Calculated properties

* non-crystalline InGaZnO4 formed by cooling at 3 kelvin per picosecond, O atom (bonded to 2 In and 1 Ga; 3.51 Å from the defect) at interstitial H (charge -1; as H on metal; nearest metals Zn at 1.8 Å, In at 1.9 Å, Zn at 2.5 Å, In at 3.4 Å and Zn at 3.5 Å): HSE06 on r²SCAN geometries (remark: such values missed their lab check; a learned potential made the glass; usually not the lowest form at this charge; includes a lasting rearrangement of the glass) C_Q(¹⁷O) 5.80 MHz